Computed values

Within DFT-r2SCAN, an O atom (bonded to 2 In and 2 Zn; 3.01 Å from the defect) at an O vacancy holding one H (charge -1; as H on metal; the missing O was bonded to 2 In and 1 Ga; nearest metals In at 1.6 Å, In at 2.0 Å, In at 2.9 Å, In at 3.5 Å and Ga at 3.5 Å) in InGaZnO₄ in a low-density amorphous state at 5.24 g/cm³ (remark: such values missed their lab check; a learned potential made the glass; metals trap two of the electrons, and in HSE06 such forms are almost never as stable as charge +1) is found to have a nuclear quadrupole coupling constant C_Q of ¹⁷O of 3.73 MHz and a ηQ of 0.56.
Within DFT-HSE06, Al on Si's site next to F on O's site in alpha-quartz SiO2 (space group P3221) (charge +1, spin 1/2, about C1 symmetry, nucleus: Al with 3 O at 1.65 to 1.72 Å and 1 F at 1.81 Å, part of the defect, 1.72 Å from the atom with the most spin) (remark: HSE06, which gave the structure, may spread the hole too far) is found to have a ²⁷Al CQ of -18.9 MHz, a quadrupolar asymmetry parameter ηQ of 0.82, a Voronoi atomic spin population ρ of -0.015 electrons, an atomic s spin population ρs (PAW sphere) of -0.004 electrons, a PAW-sphere p spin population of the atom of -0.009 electrons and an integrated d spin density inside the atomic PAW sphere of -0.002 electrons.